m-HfO2, Li at an interstitial site (Li_i), charge 0, spin 1/2, about C1 symmetry, nucleus: O with 4 Hf at 2.13 to 2.25 Å, 3.82 Å from the atom with the most spin
functional: r2SCAN on HSE06 geometries
remark: this charge is never the stable one; in a test radical the isotropic part was over 25% off the all-electron value
isotropic ¹⁷O hyperfine coupling a: -5.94 MHz
axial ¹⁷O hyperfine coupling b (A∥ = a + 2b): -3.61 MHz